Computed values

- SnNbCa2O6 (space group No. 123), fixed Sr2NbSnO6 cell: DFT-r2SCAN density of states within about 0.2 eV of the Fermi level 0.333 states/eV per atom
- PtPd2NiSi4 (space group Pm), +2.25% uniaxial strain along [010], other dimensions held: DFT-PBEsol density of states within about 0.2 eV of the Fermi level 0.298 states/eV per atom
- ReSeTe, 2D slab: DFT-PBEsol density of states within about 0.2 eV of the Fermi level 0.326 states/eV per atom
- WNb2TaC4 (space group No. 25): SCAN density of states within about 0.2 eV of the Fermi level 0.588 states/eV per atom